compound	space group	system	method	remark	energy of formation [eV]
Hf2TiMo3N6	P1	neutral Mo vacancy (site 3 of 3), 36-atom cell, from the pure elements	optPBE-vdW	doubtful: it includes the strain energy of another functional's geometry	0.8
AuK2AsS4	#11	Au_As^0 defect, 32-atom supercell, referenced to the pure elements	r2SCAN meta-GGA	-	3.6